DFT results

Q: What does DFT-LDA give for Cd3ZnTe2Se2 [Cmm2] (+1.5% uniaxial strain along [010])?
A: The volume per atom is 28.7 Å³ per atom.

Q: What does DFT (PBEsol) give for tetragonal CoCdO<sub>3</sub> [P4/mmm] (P4/mmm symmetry prior to optimization) (remark: doubtful)?
A: The unit-cell edge length a is 3.604 Å and the c lattice constant is 3.941 Å.